Simulation summary

tetragonal SrTiO3 (I4/mcm), Mg on Ti's site, charge -1, spin 1/2, about C1 symmetry, nucleus: Mg with 6 O at 2.02 to 2.10 Å, part of the defect, 2.1 Å from the atom with the most spin / PBEsol on HSE06 geometries (remark: this charge is never the stable one; some of the distortion may be the host's own) / CQ(²⁵Mg) 2.20 MHz / Voronoi atomic spin population ρ 0.002 electrons
periclase (MgO), H(i)–H(i), charge +1, spin 1/2, about D2h symmetry, nucleus: Mg with 6 O at 2.06 to 2.14 Å and 1 H at 2.31 Å, 2.14 Å from the atom with the most spin, mean of 4 alike / PBEsol on HSE06 geometries (remark: this charge is never the stable one) / CQ(²⁵Mg) 1.55 MHz / Voronoi atomic spin population ρ -0.001 electrons